DFT results

According to WC, Ni3CuO (Pm-3m) has an average DOS within approximately ±0.4 eV of the Fermi level of 1.152 states/eV per atom. According to DFT-HSE06, a neutral Ge vacancy in Y2Ge2Bi (P4/mbm) (30-atom cell) has an average DOS within approximately ±0.4 eV of the Fermi level of 0.402 states/eV per atom. According to DFT-HSE06, Y4PdNi (C2/c) has an average DOS within approximately ±0.4 eV of the Fermi level of 0.904 states/eV per atom. At the TM level, Cu5Zn4Sn (P4/mmm) shows an average DOS within approximately ±0.4 eV of the Fermi level of 0.255 states/eV per atom. According to HSE12s, a neutral Al monovacancy (VAl) (site 2 of 4) in TiCoAl4 (Amm2) (calculated in a cell of 36 atoms) has an average DOS within approximately ±0.4 eV of the Fermi level of 0.388 states/eV per atom. According to DFT-r2SCAN, a neutral Si antisite on the S site (SiS) in Sc3SiS2 (Immm) (calculated in a cell of 30 atoms) has an average DOS within approximately ±0.4 eV of the Fermi level of 0.247 states/eV per atom. According to r2SCAN+SOC, HfWN (P3m1) has an average DOS within approximately ±0.4 eV of the Fermi level of 0.366 states/eV per atom. According to vdW-DF-cx, eta-Fe5Si3 has an average DOS within approximately ±0.4 eV of the Fermi level of 0.917 states/eV per atom, a spin polarization P close to the Fermi level of -42.49 % and a largest local spin magnetic moment μ_spin of 1.826 μ_B. Experiment gives Fe5Si3 (P63/mcm) an ordered moment of 1.05 μB (D8_8 (Mn5Si3 type), for Fe, 0 K, 4d site). At the MS-B86bl level, Mg5LaY2 (Fmmm) shows an average DOS within approximately ±0.4 eV of the Fermi level of 0.746 states/eV per atom. At the rVV10 level, a neutral Mo monovacancy (v_Mo) (site 1 of 3) in Mo3VSe4Te4 (P3m1) (calculated in a cell of 36 atoms) (remark: doubtful: the moment doesn't fit the electron count, so bands are partly filled on this k-mesh) shows an average DOS within approximately ±0.4 eV of the Fermi level of 0.431 states/eV per atom, a spin polarization P close to the Fermi level of -6.46 %, a total spin magnetic moment of the cell of 2.706 μ_B and a largest local spin magnetic moment μ_spin of 0.882 μ_B. According to DFT-HSE06, Sn substituting for Zr in Zr2Si (I4/mcm) (1 in 16) has an average DOS within approximately ±0.4 eV of the Fermi level of 0.403 states/eV per atom. According to DFT-r2SCAN, Tl at the In position (TlIn) in ScPtPdIn (F-43m) (1 of 8 replaced) has an average DOS within approximately ±0.4 eV of the Fermi level of 0.460 states/eV per atom.